We ran SevenNet-0 (machine-learned potential) on Hg2STe (space group R3m) and found that its heat of formation is -0.13 eV/atom.
When a neutral N vacancy defect (site 2 of 2) in C1 N1 Zr2 (space group P4/mmm, tetragonal) (48-atom cell, from the pure elements) is calculated with PET-MAD-S 1.6 (machine-learned potential), the E_f is 3.33 eV.